At the r²SCAN level, Mg on Zn's site next to interstitial H in InGaZnO4 (P2/m) (Ga and Zn ordered in rows, charge +1, C1 symmetry, local vibrational mode: the highest of 3, mainly a stretch of O-H) shows an isotope shift of the harmonic wavenumber (D in place of the defect's H) of -998.6 cm-1, a harmonic H/D wavenumber ratio (D in place of the defect's H) of 1.377 and an isotope shift of the harmonic wavenumber (¹⁸O in place of ¹⁶O at an O 0.97 Å from the defect's H) of -10.7 cm-1.
According to HISS, the N interstitial (N_i) in baddeleyite-type hafnium oxide (net magnetization 0 μB (q = +1), 1 μB (q = 0), metastable geometry for q = +1) (remark: a lower electronic state was found; from an extrapolated curve; such values missed their lab check) has a relaxation energy (charge 0, from the geometry of charge +1) of 5.56 eV.
At the r²SCAN+rVV10 level, AsH2(tBu) adsorbed on α-cristobalite SiO2(101) with 4.9 single silanols per nm² (coverage 0.61 per nm², intact) shows a deformation energy of the surface of 0.06 eV, a deformation energy of the adsorbate of 0.01 eV, an interaction energy of the deformed adsorbate and surface of -0.61 eV and a nonlocal dispersion term of the adsorption energy of -0.27 eV.
According to r²SCAN+rVV10, atomic S adsorbed on bare CoSi2(111), ending in a Si-Co-Si trilayer (coverage 0.91 per nm²) (remark: a bond of the surface opens) has a shortest bond from adsorbate S to surface Si of 2.34 Å.